Simulation summary

| compound | symmetry | system | method | remark | result |
|---|---|---|---|---|---|
| trigonal ordered AlP0.5Sb0.5 | P3m1, #156 | uniaxially strained by -1.5% along [11-20] | revPBE0 | - | theoretical band gap 1.6 eV |
| trigonal HfS6Se4Sn4 | P3m1, #156 | +1.5% (0001) biaxial strain, out-of-plane dimension fixed | rVV10 | without LO-TO splitting | highest zone-center phonon 309 cm-1 |
| monoclinic Cd3SSeTe | Cm, #8 | - | DFT (LDA) | doubtful: it includes the strain energy of another functional's geometry | formation energy -0.5 eV/atom |
| MgIn2SeSTe2 | P1 | - | MACE-MPA-0 (machine-learned potential) | - | shear modulus (Hill average) 13.23 GPa; Young's modulus (Hill average) 34.06 GPa; highest zone-centre vibration of the computed cell 281.6 cm⁻¹; Poisson's ratio (Hill average) 0.287; longitudinal speed of sound in a polycrystal 3.138 km/s; transverse speed of sound in a polycrystal 1.715 km/s |
| monoclinic Ba2O6SrZn3 | C2, #5 | - | HISS | - | transverse speed of sound in a polycrystal 2.647 km/s; elastic Debye temperature 350.2 K |
| Sb3AsS2Se4 | Cm | - | HSE06+D3(BJ) | - | electron effective mass 0.51 m_e |
| cubic CoFeRhSi | F-43m, #216 | uniaxially strained by +1% along [001] | HSE12s | - | theoretical band gap 0.0 eV |
| hexagonal MoN2Zn | P6_3/mmc, #194 | - | SevenNet-0 (machine-learned potential) | - | formation energy -0.2 eV/atom |
| trigonal ordered GeTe0.25Se1.75 | P3m1, #156 | - | DFT-PBEsol | - | formation energy -0.1 eV/atom |
| rhombohedral Ge2Mg | R-3m, #166 | - | DFT-PBEsol | - | elastic Debye temperature 302.8 K |
| Ca2LaTaO6 | C2/m | +3.38% shear strain between [100] and [010] | DFT-r2SCAN | - | lowest optical phonon at the zone centre (negative if imaginary) -33.54 cm⁻¹; mean electronic relative permittivity 4.117; long-wavelength refractive index (mean over directions) 2.029 |
| rhombohedral La2MgO6Ti | R-3, #148 | - | r2SCAN+D3(BJ) | - | lowest optical phonon at the zone centre (negative if imaginary) -26.78 cm⁻¹; mean electronic relative permittivity 4.859; long-wavelength refractive index (mean over directions) 2.204; birefringence (extraordinary less ordinary index) -0.063 |
| orthorhombic ordered Ta0.5Nb0.5As0.5P0.5 | Pmm2, #25 | (001) in-plane biaxial strain of -2% | DFT-r2SCAN | - | longest distance from Ta to its first shell of neighbours 2.604 Å; strain normal to the (001) plane 1.973 % |
| trigonal AlClHgS | P3m1, #156 | - | DFT (LDA) | - | volume 24 Å³/atom |
| orthorhombic MgPb4Se4Te | Imm2, #44 | in the unit cell of Hg4MgSe4Te | DFT-r2SCAN | - | density of states within about 0.2 eV of the Fermi level 0.072 states/eV per atom |
| hexagonal AlSiZn3 | P6_3mc, #186 | - | DFT-PBEsol | - | formation energy 0.1 eV/atom |
| Zr2Si2TeSe | P4mm | +2% biaxial strain in the (110) plane | DFT-HSE06 | - | volume 21 Å³/atom |
| monoclinic AsS3Zn | C2/m, #12 | in the unit cell of ZnPS3 | r2SCAN+D3(BJ) | without LO-TO splitting | highest zone-center phonon 445 cm-1 |
| MgB2O4 | C2/c | - | SevenNet-l3i5 (machine-learned potential) | - | bulk modulus 136 GPa |
| LaScSe2 | R3m | - | DFT-HSE06 | - | density of states within about 0.2 eV of the Fermi level 0.246 states/eV per atom; mean Fermi velocity 3.386 10⁵ m/s |
| orthorhombic N3WZr2 | Immm, #71 | - | DFT-PBEsol | - | formation energy -1.3 eV/atom |
| tetragonal ordered Mg0.5Zn0.5Te | P-4m2, #115 | (100) in-plane biaxial strain of +1% | DFT (LDA) | - | volume 30 Å³/atom |
| monoclinic Al2S3 | Cc, #9 | - | r2SCAN+rVV10 | - | volume 21 Å³/atom |
| cubic AgAuSn | F-43m, #216 | - | GAM | - | volume 25 Å³/atom |